Simulation summary

SnClF (tin(II) chloride fluoride) (Aem2) by hybrid DFT (HSE06) -> calculated bandgap energy 4.1 eV
PbSnI<sub>4</sub> (Pmm2) by r2SCAN with spin-orbit coupling -> r2SCAN VBM valley splitting 0.000 meV
Y<sub>2</sub>NiTe<sub>6</sub> (Amm2) by r2SCAN+rVV10 -> ρ 6.77 g/cc, formation energy ΔE<sub>cp</sub> relative to the most competing phases 107 meV per atom, atomization energy per atom 4.10 eV per atom, D(E<sub>F</sub>) 0.33 per eV per atom
rutile tin dioxide (P4<sub>2</sub>/mnm) by r2SCAN+rVV10 -> ρ 6.95 g/cc, formation energy ΔE<sub>cp</sub> relative to the most competing phases -548 meV per atom, atomization energy per atom 5.01 eV per atom; vs experiment: density 6.8 g/cm³ (cassiterite (rutile type)), cohesive energy 1381.1 kJ/mol (standard enthalpy of atomisation at 298 K)
Zr<sub>3</sub>SiO<sub>8</sub> (I-42m) by DFT (r2SCAN) -> ρ 5.53 g/cc, atomization energy per atom 7.24 eV per atom
K<sub>2</sub>PdH<sub>2</sub> (Fdd2) by DFT (r2SCAN) -> net spin moment 0.0 μB per atom
Ge<sub>4</sub>HBr<sub>3</sub>·2H<sub>2</sub>O (P1) by r2SCAN+rVV10 -> splitting between the top two valence bands at the VBM 0.14 eV, minimum interband spacing to the next-higher band over near-edge electron states 0.78 eV, smallest separation ΔE<sub>min</sub> to the next band for near-edge hole states 0.08 eV, electron effective mass averaged in the layer plane 0.07 mₑ
K<sub>2</sub>CaGe<sub>2</sub>Te<sub>2</sub>O<sub>12</sub> (C2/m) by HSE06+D3 -> net spin moment 0.0 μB per atom
NaTl(IO<sub>3</sub>)<sub>2</sub> (R3) by r2SCANh -> net spin moment 0.0 μB per atom
K<sub>2</sub>Si<sub>2</sub>O<sub>5</sub> (potassium disilicate) (Aea2) by DFT (r2SCAN) -> formation energy -2.7 eV per atom; vs experiment: K2Si2O5 (γ): formation enthalpy -593.5 kcal/mol (298 K)
BiGaAlTe2 (P3m1), temperature: 300 by Boltzmann equation in PET-MAD (on a structure that the potential relaxed and DFT didn't) -> Λ<sub>50</sub> at 300 K (phonon BTE, MLIP) 48.3 nm
Er<sub>4</sub>Hf<sub>3</sub>O<sub>12</sub> (P-1) by DFT (r2SCAN) -> ρ 9.53 g/cc, formation energy ΔE<sub>cp</sub> relative to the most competing phases -32 meV per atom
TaI<sub>3</sub>F<sub>6</sub> (C2) by r2SCAN+D4 -> ρ 4.58 g/cc
BaPb<sub>2</sub>S<sub>3</sub> (Cmcm) by G0W0 with spin-orbit coupling -> calculated bandgap energy 1.4 eV
Li<sub>5</sub>Sn<sub>6</sub> (Immm) by r2SCAN+rVV10 -> volume 21 Å^3/atom
RaAu<sub>2</sub> (P6/mmm) by DFT (r2SCAN) -> volume 30 Å^3/atom